{"formula": "VAlO3", "sg": "P21/m", "case": "(010)-oriented surface, t_film = 12.2 Å", "xc": "DFT-HSE06", "remark": "not the ground state", "theoretical energy gap [eV]": 2.57}
{"formula": "MnCo4Ni4", "case": "(100) film, about 11 Å thick (on the ordered crystal's own axes), with Fe for the outermost Ni", "xc": "DFT-PBEsol", "net spin moment [μ_B/atom]": 1.66}
{"formula": "Sc4SbS3", "sg": "P63/mmc", "case": "As_{Sb} defect, 1-in-6 replacement", "xc": "SevenNet-0 (machine-learned potential)", "energy of substitution [eV]": -0.55}
{"formula": "Mg3PtPd2Zn3", "sg": "P-62m", "case": "neutral Zn-on-Pd antisite, 27-atom cell, from the pure elements", "xc": "DFT-r2SCAN", "ΔEf [eV]": 1.18}